corundum (alumina), native O interstitial (O_i), net magnetization 1 μB (q = -1), 0 μB (q = -2) by DD-r2SCAN (remark: one charge is never the lowest (negative U)) -> E(-/2-) - E_VBM 4.85 eV, E_CBM - E(-/2-) 5.30 eV
cubic dysprosium oxide, P on the O site (P_O) by G₀W₀@r2SCAN + r2SCAN relaxation energies (remark: the host's gap may be too narrow; not converged with the cell's size; not checked against measurements; 4f levels left out) -> E(+/-) - E_VBM 3.63 eV
Ti atom adsorbed on the surface of a freestanding 1T-SnSe2 monolayer by r2SCAN+rVV10 (remark: a shallow level, mostly set by the cell's size; depends on the cell's size; the same atoms are lower as another defect; such values missed their lab check) -> E(+/0) - E_VBM 0.68 eV, E_CBM - E(+/0) 0.42 eV, vacuum-referenced (+1/0) charge transition level -5.66 eV
HZO [P-1, #2], As interstitial (As_i), atomically ordered alloy by HSE06 (remark: a lower state may be missing; the host's gap may be too narrow; this method missed its lab check) -> E(3+/+) - E_VBM 3.02 eV, E_CBM - E(3+/+) 2.43 eV, E(+/-) - E_VBM 4.16 eV, E_CBM - E(+/-) 1.29 eV, E(-/3-) - E_VBM 4.42 eV, E_CBM - E(-/3-) 1.02 eV
alpha-quartz silica [P3_221, #154], N–Cu defect pair (N_O–Cu_i), lowest-energy configuration for each charge state by HSE06 (remark: not checked against measurements) -> E(+/0) - E_VBM 2.91 eV, pressure derivative of the (+1/0) level position above the valence-band maximum 36 meV/GPa, pressure coefficient of the (+1/0) transition level relative to the conduction band, as depth below the CBM 69 meV/GPa
α-quartz germanium dioxide, vacancy–H defect pair (V_O–H_i), lowest-energy configuration for each charge state by DD-r2SCAN (remark: not checked against measurements) -> E(+/-) - E_VBM 6.03 eV, pressure derivative of the (+1/-1) level position above the valence-band maximum -5 meV/GPa, pressure coefficient of the (+1/-1) transition level relative to the conduction band, as depth below the CBM 53 meV/GPa
2H-WSe2 [P63/mmc], Cd on W's site by G₀W₀@r2SCAN + r2SCAN+rVV10 relaxation energies (remark: not converged with the cell's size; not checked against measurements) -> E(0/-) - E_VBM 0.41 eV
alpha-beryllium oxide, Zn interstitial (Zn_i) by r2SCAN with HSE06 band edges (remark: a lower state may be missing; the host's gap may be too narrow; the guest may have taken a host atom's site) -> E(2+/+) - E_VBM 5.69 eV, E_CBM - E(2+/+) 3.88 eV, E(+/0) - E_VBM 6.33 eV, E_CBM - E(+/0) 3.23 eV
aluminum nitride, native Al interstitial (Al_i), lowest-energy configuration for each charge state by HSE06 (remark: not checked against measurements) -> E(+/0) - E_VBM 5.03 eV, pressure derivative of the (+1/0) level position above the valence-band maximum 11 meV/GPa, pressure coefficient of the (+1/0) transition level relative to the conduction band, as depth below the CBM 33 meV/GPa
3C-silicon carbide, P interstitial (P_i) by r2SCAN with HSE06 band edges (remark: a lower state may be missing; an unsure finite-size correction; the guest may have taken a host atom's site) -> E(5+/3+) - E_VBM 0.63 eV, E_CBM - E(5+/3+) 1.60 eV, E(3+/2+) - E_VBM 1.03 eV, E_CBM - E(3+/2+) 1.20 eV
ZnInGaO4 [R3m], interstitial Ag by HSE06 (remark: a lower state may be missing; less sure for a partly filled d or f shell; a charge may not be stable; the host's gap may be too narrow; this method missed its lab check) -> E(3+/2+) - E_VBM 0.12 eV, E_CBM - E(3+/2+) 2.92 eV
cubic diamond (carbon), substitutional As dopant (As_C), lowest-energy configuration for each charge state by HSE06 -> E(+/0) - E_VBM 5.17 eV, pressure derivative of the (+1/0) level position above the valence-band maximum 5 meV/GPa, pressure coefficient of the (+1/0) transition level relative to the conduction band, as depth below the CBM 1 meV/GPa
YAl3N4 [Cm, #8], W on the Y site (W_Y), atomically ordered alloy by r2SCAN with HSE06 band edges (remark: spin-orbit coupling matters here, and is left out; less sure for a partly filled d or f shell; an unsure finite-size correction; the host's gap may be too narrow) -> E(3+/2+) - E_VBM 1.67 eV, E_CBM - E(3+/2+) 2.04 eV
beta-Ga2O3 [C2/m], Ti on Ga's site, on the 4i site with 6 O neighbours at a mean 2.00 Å by HSE06 (remark: less sure for a partly filled d or f shell; the host's gap may be too narrow; this method missed its lab check) -> E(+/0) - E_VBM 3.52 eV, E_CBM - E(+/0) 0.70 eV
isolated cobalt adatom on an unsupported phosphorene monolayer by r2SCAN+rVV10+SOC (remark: the same atoms are lower as another defect; such values missed their lab check) -> E(+/0) - E_VBM 0.28 eV, E_CBM - E(+/0) 0.75 eV, vacuum-referenced (+1/0) charge transition level -4.92 eV, E(0/-) - E_VBM 1.34 eV, E_CBM - E(0/-) -0.31 eV, vacuum-referenced (0/-1) charge transition level -3.86 eV
zinc-blende GeSi, Ag interstitial (Ag_i) by HSE06 (remark: a lower state may be missing; a less sure level; may be too deep; less sure for a partly filled d or f shell; this method missed its lab check) -> E(+/0) - E_VBM 1.06 eV, E_CBM - E(+/0) 0.03 eV
diamond cubic Si [Fd-3m], S on Si's site next to interstitial C, net spin 1 μB at charge +1 and 0 μB at charge 0 by DD-r2SCAN (remark: the same atoms are lower as another defect) -> E(+/0) - E_VBM 0.17 eV, E_CBM - E(+/0) 0.97 eV
magnesium oxide, Na on the Mg site (Na_Mg) by HSE06 (remark: the host's gap may be too narrow; not checked against measurements) -> E(0/-) - E_VBM 0.31 eV, E_CBM - E(0/-) 6.23 eV
excess Ru atom in non-crystalline Zn2SiO4, averaged over the lowest-energy site in each cell by HSE06 on r2SCAN geometries (remark: not checked against measurements; a learned potential made the glass; charge or spin leaves the guest in some cells; an electronic state is unsure; inside a band) -> E(0/-) - E_VBM 4.28 eV
substitutional defect In_Mo in an unsupported 2H-MoTe2 sheet one monolayer thick by dielectric-dependent range-separated hybrid r2SCAN (remark: such values missed their lab check) -> E(+/0) - E_VBM 0.19 eV, E_CBM - E(+/0) 1.71 eV, vacuum-referenced (+1/0) charge transition level -5.21 eV, E(0/-) - E_VBM 1.12 eV, E_CBM - E(0/-) 0.79 eV, vacuum-referenced (0/-1) charge transition level -4.28 eV
Ti on Mo's site beside O on S's site in free-standing monolayer 2H-MoS2 by dielectric-dependent range-separated hybrid r2SCAN (remark: such values missed their lab check) -> E(-/2-) - E_VBM 2.27 eV, E_CBM - E(-/2-) 0.48 eV, vacuum-referenced (-1/-2) charge transition level -4.39 eV
a vacancy of Sn in free-standing monolayer 1T-SnS2 by r2SCAN+rVV10 (remark: the same atoms are lower as another defect; one charge is never the lowest in HSE06 (negative U); such values missed their lab check) -> E(2+/+) - E_VBM 0.14 eV, E_CBM - E(2+/+) 1.81 eV, vacuum-referenced (+2/+1) charge transition level -6.97 eV, E(+/0) - E_VBM 0.35 eV, E_CBM - E(+/0) 1.60 eV, vacuum-referenced (+1/0) charge transition level -6.76 eV
Se on Ge's site in free-standing monolayer GeSe (puckered) by r2SCAN+rVV10+SOC (remark: the same atoms are lower as another defect; such values missed their lab check) -> E(+/0) - E_VBM -0.24 eV, E_CBM - E(+/0) 1.81 eV, vacuum-referenced (+1/0) charge transition level -5.21 eV, E(0/-) - E_VBM 0.74 eV, E_CBM - E(0/-) 0.82 eV, vacuum-referenced (0/-1) charge transition level -4.23 eV
rutile TiO2 [P42/mnm], interstitial N by DD-RSH-CAM (remark: a lower state may be missing; this method missed its lab check) -> E(3+/-) - E_VBM 2.56 eV, E_CBM - E(3+/-) 1.51 eV, E(-/3-) - E_VBM 3.31 eV, E_CBM - E(-/3-) 0.77 eV
monoclinic arsenic telluride, O on the Te site (O_Te), Wyckoff position 4i, 3-fold coordinated by As, average bond length 2.82 Å by r2SCAN+rVV10 with HSE06 band edges (remark: a lower state may be missing; spin-orbit coupling matters here, and is left out; a charge may not be stable; this method missed its lab check) -> E(0/2-) - E_VBM 0.63 eV, E_CBM - E(0/2-) 0.13 eV
Co on Hf's site in free-standing monolayer 1T-HfS2 by dielectric-dependent range-separated hybrid r2SCAN (remark: such values missed their lab check) -> E(-/2-) - E_VBM 1.74 eV, E_CBM - E(-/2-) 1.31 eV, vacuum-referenced (-1/-2) charge transition level -5.75 eV
zinc oxide, F interstitial (F_i) by r2SCAN with HSE06 band edges + a polaron self-interaction correction (remark: a lower state may be missing; the host's gap may be too narrow) -> E(0/-) - E_VBM 0.91 eV, E_CBM - E(0/-) 1.63 eV
cubic Y2O3 [Ia-3], Cl on O's site, in its lowest form at each charge by HSE06 (remark: not checked against measurements) -> E(0/-) - E_VBM 5.18 eV, pressure derivative of the (0/-1) level position above the valence-band maximum 18 meV/GPa, pressure coefficient of the (0/-1) transition level relative to the conduction band, as depth below the CBM 11 meV/GPa
gallium nitride, N-on-Ga antisite (N_Ga), lowest-energy configuration for each charge state by r2SCAN (remark: not checked against measurements) -> E(+/0) - E_VBM 1.35 eV, pressure derivative of the (+1/0) level position above the valence-band maximum 10 meV/GPa, pressure coefficient of the (+1/0) transition level relative to the conduction band, as depth below the CBM 26 meV/GPa
excess Fe atom in non-crystalline SiO2, averaged over the lowest-energy site in each cell by r2SCAN+rVV10 on r2SCAN geometries (remark: not checked against measurements; a learned potential made the glass; inside a band) -> E(3+/2+) - E_VBM -0.95 eV
monoclinic HfO2 [P21/c], interstitial Ag, in its lowest form at each charge by HSE06 (remark: not checked against measurements) -> E(3+/2+) - E_VBM 1.09 eV, pressure derivative of the (+3/+2) level position above the valence-band maximum -6 meV/GPa, pressure coefficient of the (+3/+2) transition level relative to the conduction band, as depth below the CBM 7 meV/GPa
YAG (YAG), N on the O site (N_O) by DD-RSH-CAM (remark: an unsure finite-size correction; the carriers may be the host's own; a charge may not be stable; the host's gap may be too wide; this method missed its lab check) -> E(5+/4+) - E_VBM 1.60 eV, E_CBM - E(5+/4+) 6.49 eV